We ran PET-OMat-S (machine-learned potential) on an isolated sheet of GeBi₂Te₄ (biaxially strained in plane by +1%) and found that its lowest optical phonon at the zone centre (negative if imaginary) is -30.64 cm⁻¹. We ran PBEsol on SrPbZrTiO₆ [P4mm] (uniaxial strain ε = +1.5% along [001]) and found that its mean transverse strain is -0.408 %.